Computed values

## NiPtCuAl (space group F-43m)
PW91 results
electronic density of states near the Fermi level (within about 0.2 eV): 0.506 states/eV per atom
⟨vF⟩: 6.359 10⁵ m/s

## Mo2Ru2CP3 (space group P3m1)
rSCAN results
electronic density of states near the Fermi level (within about 0.2 eV): 0.609 states/eV per atom